Simulation summary

indium zinc oxide (amorphous, 2 In per 1 Zn), O atom (neighbours In at 2.11 Å (which has 6 O), In at 2.11 Å (5 O), In at 2.20 Å (6 O)), non-defective cell, melt-quench realization 4, spectrum broadened by 1 eV, photon energies calibrated using the experimental ZnO peak by LAK with a full core hole on r2SCAN geometries (remark: such values missed their lab check; a learned potential made the glass) => E_onset (O K-edge, σ = 0.25 Mb) 531.56 eV, O K-edge XAS centroid (528–548 eV) 538.08 eV, O K-edge XAS peak position (1st of 2 peaks) 533.4 eV, energy of the 2nd of 2 peaks in the O K-edge XANES 537.1 eV
amorphous Ga-Zn oxide (Ga:Zn = 1:1), O atom (of a hydroxyl; neighbours Ga at 1.88 Å (which has 4 O), Zn at 2.00 Å (5 O); H at 0.966 Å; 0.97 Å from the defect) at interstitial H (charge +1; as a hydroxyl; nearest metals Ga at 2.4 Å, Zn at 2.4 Å, Ga at 3.0 Å, Zn at 3.1 Å and Zn at 3.5 Å), 1 eV broadening, energy scale calibrated to ZnO's measured peak by LAK with a full core hole on r2SCAN geometries (remark: such values missed their lab check; a learned potential made the glass) => E_onset (O K-edge, σ = 0.25 Mb) 533.18 eV, O K-edge XAS centroid (528–548 eV) 539.22 eV, position of the only O K-edge absorption peak 535.9 eV
amorphous InGaZnO4 of low density (4.75 g/cm³), O atom (neighbours Ga at 1.87 Å (which has 4 O), Ga at 1.89 Å (4 O), In at 2.13 Å (5 O)), defect-free, quenched sample 6, rearranged to a lower form, 1 eV broadening, energy scale calibrated to ZnO's measured peak by r2SCAN with a full core hole (remark: such values missed their lab check; a learned potential made the glass) => E_onset (O K-edge, σ = 0.25 Mb) 532.24 eV, O K-edge XAS centroid (528–548 eV) 538.58 eV, O K-edge XAS peak position (1st of 2 peaks) 534.6 eV, energy of the 2nd of 2 peaks in the O K-edge XANES 541.1 eV
gallium zinc oxide (amorphous, 1 Ga per 5 Zn), O atom (neighbours Ga at 1.85 Å (which has 4 O), Zn at 1.94 Å (4 O), Zn at 1.99 Å (4 O); 2.36 Å from the defect) at an O vacancy (charge +2; the missing O was bonded to 1 Ga and 2 Zn; nearest metals Zn at 2.0 Å, Zn at 2.7 Å, Ga at 2.7 Å, Zn at 2.8 Å and Zn at 3.0 Å), spectral broadening 1 eV, measured ZnO peak used as the energy calibration standard by r2SCAN with a full core hole (remark: such values missed their lab check; a learned potential made the glass; includes a lasting rearrangement of the glass) => E_onset (O K-edge, σ = 0.25 Mb) 531.66 eV, O K-edge XAS centroid (528–548 eV) 538.74 eV, O K-edge XAS peak position (1st of 3 peaks) 533.2 eV, energy of the 2nd of 3 peaks in the O K-edge XANES 536.6 eV, E_peak (O K-edge absorption, peak 3 of 3) 540.9 eV
amorphous Ga-Zn oxide (Ga:Zn = 1:2), O atom (neighbours Zn at 1.91 Å (which has 4 O), Ga at 1.95 Å (5 O), Zn at 2.01 Å (4 O), Zn at 2.02 Å (5 O)), defect-free, quenched sample 4, 1 eV broadening, energy scale calibrated to ZnO's measured peak by r2SCAN with half a core hole (remark: such values missed their lab check; a learned potential made the glass) => E_onset (O K-edge, σ = 0.25 Mb) 532.69 eV, O K-edge XAS centroid (528–548 eV) 539.43 eV, O K-edge XAS peak position (1st of 4 peaks) 534.6 eV, energy of the 2nd of 4 peaks in the O K-edge XANES 538.3 eV, E_peak (O K-edge absorption, peak 3 of 4) 541.3 eV, E_peak (O K-edge XAS, peak 4 of 4) 544.1 eV
amorphous multicomponent oxide with In, Ga and Zn cations in a mole ratio of 1:3:2, O atom (neighbours Ga at 1.85 Å (which has 4 O), Ga at 1.89 Å (4 O), Ga at 1.98 Å (5 O), In at 2.49 Å (6 O); 2.43 Å from the defect) at an O vacancy (charge +2; the missing O was bonded to 1 In, 2 Ga and 1 Zn; nearest metals In at 2.0 Å, Ga at 2.3 Å, Zn at 2.4 Å, Ga at 2.4 Å and In at 2.7 Å), spectral broadening 1 eV, measured ZnO peak used as the energy calibration standard by r2SCAN with half a core hole (remark: such values missed their lab check; a learned potential made the glass; includes a lasting rearrangement of the glass) => E_onset (O K-edge, σ = 0.25 Mb) 533.15 eV, O K-edge XAS centroid (528–548 eV) 539.51 eV, O K-edge XAS peak position (1st of 3 peaks) 535.3 eV, energy of the 2nd of 3 peaks in the O K-edge XANES 538.0 eV, E_peak (O K-edge absorption, peak 3 of 3) 542.2 eV